{"formula": "baddeleyite-type hafnium oxide", "case": "lutetium-sulfur pair (Lu_Hf–S_O), charge state +1, at the O site coordinated by 3 Hf at 2.04–2.14 Å", "xc": "r²SCAN", "net atomic charge from Bader analysis for one Hf atom 4.0 Å from the center of the defect [e]": 2.66, "net atomic charge from Bader analysis for one O atom 4.2 Å from the center of the defect [e]": -1.33, "net atomic charge from Bader analysis for one O atom 4.6 Å from the center of the defect [e]": -1.35, "net atomic charge from Bader analysis for one O atom 4.7 Å from the center of the defect [e]": -1.34, "net atomic charge from Bader analysis for one O atom 5.5 Å from the center of the defect [e]": -1.35}